Q: What does PBE0-D3(BJ)//ωB97X-D3(BJ) give for the W(CO)5···SiH2Cl2 precursor complex on the gas-phase oxidative-addition pathway to W(SiH2Cl)Cl(CO)5 (singlet) (remark: not checked against measurements)?
A: The enthalpy at 298 K relative to the separated reactants is -98.5 kJ/mol.

Task: estimate the PW6B95-D3(BJ)//ωB97X-D3(BJ) result for the reactant complex of the gas-phase reaction Al(CH3CH(CH3)O)(CH3)2 + cyclo[CH2SiH2CH2SiH2] → Al(CH2SiH2CH2SiH2OCH(CH3)2)(CH3)2 (singlet; second reactant: a molecular model of a carbosilane ring of two Si; surface modeled: a low-k organosilicate) (remark: not checked against measurements).
Answer: enthalpy at 298 K relative to the separated reactants -34.3 kJ/mol